1. (110) RuZn4 surface (I4/m, no. 87), 13.2 Å slab: HISS calculated band gap E_g 0.0 eV
2. In2Al5GaSe4S4 (Cm): r2SCAN+D3(BJ) (remark: doubtful) conduction-band effective mass 0.50 m₀